First-principles data

formula; symmetry; case; method; remark; result; lab value
Sc2TaNbO8; C2; -; DFT-HSE06; -; "lattice constant a 6.768 Å; lattice constant b 10.60 Å; lattice constant c 4.923 Å"; -
SnGe3Te4; R3m; neutral Te-on-Ge antisite, 32-atom cell; DFT-HSE06; -; calculated gap between filled and empty levels 0.000 eV; -
BiLu2O2; I4/mmm; -; DFT-PBEsol; -; formation energy -2.68 eV/atom; -
NbS4W; P1; neutral H_i, supercell of 36 atoms; optB88-vdW; -; density of states within about 0.4 eV of the Fermi level 0.398 states/eV per atom; -
N2ScY; P2/m; neutral Y_Sc (site 2 of 2), relative to the pure elements, supercell of 24 atoms; r2SCAN+D3(BJ)-ATM+SOC; doubtful: it includes the strain energy of another functional's geometry; formation energy 0.58 eV; -
In4Pd5Zr(1 1 0) surface; P4/mmm; slab thickness = 9.4 Å; DFT-HSE06; -; calculated band gap 0.00 eV; -
roquesite (copper indium sulfide); -; -; DFT-PBEsol; -; "elastic constant C44 38.93 GPa; Poisson's ratio (Hill average) 0.343; longitudinal speed of sound in a polycrystal 4.803 km/s; transverse speed of sound in a polycrystal 2.350 km/s; elastic Debye temperature 285.9 K"; Debye temperature 264 K (bulk)
In (indium); I4/mmm; substitutional vanadium atom, on 1 of 32 sublattice sites; DFT-HSE06; -; "density of states within about 0.4 eV of the Fermi level 0.406 states/eV per atom; spin polarisation near the Fermi level 3.76 %; net spin moment of the cell 3.468 μB; largest spin moment on one atom 3.263 μB"; -
CaGa3Ru2(1 1 0) surface; Cmcm; slab thickness = 18.1 Å; r2SCAN+SOC; -; density of states within about 0.2 eV of the Fermi level 0.566 states/eV per atom; -
Ag8Pd; I4/mmm; -; DFT-PBEsol; -; density of states within about 0.4 eV of the Fermi level 0.242 states/eV per atom; -
BiSbSc2Ti2; I4mm; neutral V_Sb, supercell of 30 atoms; DFT-r2SCAN; -; density of states within about 0.4 eV of the Fermi level 1.130 states/eV per atom; -
Au6MgPt; C2/m; neutral Au_Pt, relative to the pure elements, supercell of 32 atoms; DFT-r2SCAN; -; formation energy 0.19 eV; -